crystal & symmetry & method & bulk modulus B$_{0}$ [GPa] \\
\hline
Ir2PdAl3 & P4/mmm & PET-OMat-S (machine-learned potential) & 191 \\
cubic LuNi$_{4}$Ga & #216 & PET-OMat-S (machine-learned potential) & 144 \\